Al₂O₃(0001) (α phase) with a fluorinated surface of 5.1 terminal and 5.1 bridging F per square nanometre, etch step *AlF2 + HCl(g) → *AlF2-Cl + H (on 1 O) (HCl splitting its H-Cl bond), 1.37 nm² cell | r²SCAN+rVV10 | equilibrium length of the product's new Al-Cl bond: 2.12 Å